Formula & Case & Method & Remark & Result \\
\hline
MeSH adsorbed on hydroxylated anatase TiO2(001), with 4.7 terminal OH per nm² & molecular adsorbate, areal density 0.78 nm⁻² & ωB97M-V//r2SCAN+rVV10 & not checked against measurements; the real surface's reconstruction is left out & adsorption energy, defined as E(adsorbate/surface) − E(surface) − E(free adsorbate) -0.55 eV \\
adsorbed BCl$_3$ on clean NiAl(110) & molecular adsorbate, areal density 1.08 nm⁻² & r2SCAN+rVV10 & this method missed its lab check & adsorption energy, defined as E(adsorbate/surface) − E(surface) − E(free adsorbate) -0.67 eV \\
EtNH2 adsorbed on bare TiN(100) & molecular adsorbate, areal density 0.86 nm⁻² & rev-vdW-DF2 & the same calculation in r2SCAN+rVV10 missed its lab check & adsorption energy, defined as E(adsorbate/surface) − E(surface) − E(free adsorbate) -1.04 eV \\
hydrogen atom adsorbed on the clean (110) facet of InAs & surface concentration 0.64E14 cm-2 & RPBE-D3//r2SCAN+rVV10 & the same calculation in r2SCAN+rVV10 missed its lab check & adsorption energy, defined as E(adsorbate/surface) − E(surface) − E(free adsorbate) -1.76 eV; adsorption energy E$_{ads}$, with ½ E(H$_2$) as the adsorbate reference 0.52 eV \\
NO adsorbate on Co(0001) & - & rev-vdW-DF2 & this method missed its lab check & energy of adsorption (negative = exothermic) -2.67 eV; ΔE$_f$ (vs. NH$_3$(g), H$_2$O(g), H$_2$(g)) 1.54 eV \\
SiMe4 adsorbed on bare monoclinic HfO2(-111) & coverage 0.76 per nm², intact & r2SCAN+rVV10 & not checked against measurements & adsorption energy, defined as E(adsorbate/surface) − E(surface) − E(free adsorbate) -0.70 eV \\
NF3 adsorbed on bare Rh(111) & coverage 1.01 per nm², intact & rev-vdW-DF2 & the same calculation in r2SCAN+rVV10 missed its lab check; at best metastable, as a reacted form is lower in r2SCAN+rVV10 & adsorption energy, defined as E(adsorbate/surface) − E(surface) − E(free adsorbate) -0.45 eV \\
CF$_4$ on H-terminated 4H-SiC(0001), all top-layer Si dangling bonds capped by H & molecular adsorbate, areal density 1.02 nm⁻² & rev-vdW-DF2//r2SCAN+rVV10 & not checked against measurements & adsorption energy, defined as E(adsorbate/surface) − E(surface) − E(free adsorbate) -0.12 eV \\
adsorbed H$_2$O on clean MgO(100) & molecular adsorbate, areal density 0.71 nm⁻² & RPBE-D3//r2SCAN+rVV10 & - & adsorption energy, defined as E(adsorbate/surface) − E(surface) − E(free adsorbate) -0.56 eV \\
Al(CH$_2$CHCH$_2$)Cl$_2$* on Al/Rh-terminated RhAl(110) & - & optB88-vdW//rev-vdW-DF2 & the same calculation in rev-vdW-DF2 missed its lab check & energy of adsorption (negative = exothermic) -2.48 eV; ΔE$_{form}$ (ref. Al(s), CH$_4$(g), HCl(g), H$_2$(g)) -1.51 eV \\
NH$_3$ adsorbate on a bare α-MoO$_3$(010) slab & molecular adsorbate, areal density 0.77 nm⁻² & r2SCAN+rVV10 & - & adsorption energy, defined as E(adsorbate/surface) − E(surface) − E(free adsorbate) -0.38 eV \\
B2H6 adsorbed on bare W(110) & coverage 0.88 per nm², intact & RPBE & the same calculation in r2SCAN+rVV10 missed its lab check; partly dissociated, with a bond stretched by over 18%; at best metastable, as a reacted form is lower in r2SCAN+rVV10 & adsorption energy, defined as E(adsorbate/surface) − E(surface) − E(free adsorbate) -0.76 eV \\
ZrCp(NMe2)3 adsorbed on hydroxylated α-Al2O3(0001), with 15.3 bridging OH per nm² & molecular adsorbate, areal density 0.73 nm⁻² & RPBE-D3//r2SCAN+rVV10 & not checked against measurements & adsorption energy, defined as E(adsorbate/surface) − E(surface) − E(free adsorbate) -1.18 eV \\
C$_2$H$_6$ on the 2×1 reconstructed Si(100) surface terminated by one H per dimer atom & molecular adsorbate, areal density 0.85 nm⁻² & ωB97M-V//r2SCAN+rVV10 & not checked against measurements & adsorption energy, defined as E(adsorbate/surface) − E(surface) − E(free adsorbate) -0.23 eV \\
EtOH adsorbed on α-cristobalite SiO2(101) with 4.9 Si-CH3 per nm² & coverage 0.61 per nm², intact & RPA@PBEsol//r2SCAN+rVV10 & not checked against measurements & adsorption energy, defined as E(adsorbate/surface) − E(surface) − E(free adsorbate) -0.29 eV \\
EtI adsorbed on bare monoclinic WO3(001) & molecular adsorbate, areal density 0.92 nm⁻² & rev-vdW-DF2//r2SCAN+rVV10 & not checked against measurements & adsorption energy, defined as E(adsorbate/surface) − E(surface) − E(free adsorbate) -0.69 eV \\
Hf(NMe2)4 adsorbed on Ge(100)-(2×1), with one OH and one H on each dimer, and every OH on the same side of the row & coverage 0.78 per nm², intact & rev-vdW-DF2//r2SCAN+rVV10 & not checked against measurements; at best metastable, as a reacted form is lower in r2SCAN+rVV10 & adsorption energy, defined as E(adsorbate/surface) − E(surface) − E(free adsorbate) -1.11 eV \\
adsorbed TiBr$_4$ on clean RuAl(110) & molecular adsorbate, areal density 1.00 nm⁻² & r2SCAN+rVV10 & this method missed its lab check; partly dissociated, with a bond stretched by over 18%; at best metastable, as a reacted form is lower in r2SCAN+rVV10 & adsorption energy, defined as E(adsorbate/surface) − E(surface) − E(free adsorbate) -3.90 eV \\
Al(C2H5)2Br adsorbed on Al-terminated Al3Ta(110) & - & r2SCAN+rVV10//rev-vdW-DF2 & the same calculation in rev-vdW-DF2 missed its lab check; some starts fell apart, so it may be short-lived & energy of adsorption (negative = exothermic) -1.89 eV; ΔE$_{form}$ (ref. Al(s), HBr(g), CH$_4$(g), H$_2$(g)) 0.11 eV \\
Ni(CO)$_4$ on clean NiSi(010) (Pnma setting, b the shortest axis) & molecular adsorbate, areal density 0.89 nm⁻² & rev-vdW-DF2 & not checked against measurements; may include a relaxation of the slab itself; partly dissociated, with a bond stretched by over 18%; the thin slab distorts; the surface is metastable, as it has a lower form; at best metastable, as a reacted form is lower in r2SCAN+rVV10 & adsorption energy, defined as E(adsorbate/surface) − E(surface) − E(free adsorbate) -1.51 eV \\
MeSH adsorbed on Mo(110), with half a layer of O in threefold hollows (2×1) & molecular adsorbate, areal density 0.89 nm⁻² & r2SCAN+rVV10 & not checked against measurements; at best metastable, as a reacted form is lower in r2SCAN+rVV10 & adsorption energy, defined as E(adsorbate/surface) − E(surface) − E(free adsorbate) -1.17 eV \\
Si$_2$Cl$_6$ + bare rutile SnO$_2$(110) system & molecular adsorbate, areal density 0.78 nm⁻² & RPBE-D3//r2SCAN+rVV10 & not checked against measurements; depends on the slab's thickness; at best metastable, as a reacted form is lower in r2SCAN+rVV10 & adsorption energy, defined as E(adsorbate/surface) − E(surface) − E(free adsorbate) -0.68 eV \\
CO$_2$ on a (2×2)-O overlayer at fcc hollows on Ir(111), θ_O = 1/4 ML & molecular adsorbate, areal density 0.98 nm⁻² & rev-vdW-DF2 & not checked against measurements & adsorption energy, defined as E(adsorbate/surface) − E(surface) − E(free adsorbate) -0.22 eV \\
SiCl$_2$* on tetragonal MoSi$_2$(110) (Mo/Si termination) & - & rev-vdW-DF2 & this method missed its lab check & energy of adsorption (negative = exothermic) -2.38 eV; ΔE$_f$ (vs. HCl(g), SiH$_4$(g), H$_2$(g)) -2.58 eV \\